Simulation summary

Crystal  System  Functional  Remark  Result
near-interfacial O_i defect in an a-Al2O3/a-In3GaZn2O8 stack  site 1.4 Å deep on the a-Al2O3 side of interface 2, coordination 1 Al + 2 O for q = +2, 3 Al + 1 In for q = -2  TASK  one site in one model; a metastable level in HSE06; the glass itself may hold the carrier; includes a wider rearrangement of the stack; the same calculation in HSE06 missed its lab check  E_t − E_v (-1/-2), a-In3GaZn2O8 0.32 eV
Cu_In near the a-HfO2/a-In3GaZn2O8 interface  a-In3GaZn2O8 side, 0.6 Å from interface 2, site with 6 O nearest neighbors  DFT-r2SCAN  one site in one model; the glass itself may hold the carrier; includes a wider rearrangement of the stack; involves a charge at which the stack's own anions bond to each other; a broken-symmetry spin state  E_t − E_v (+2/+1), a-In3GaZn2O8 0.38 eV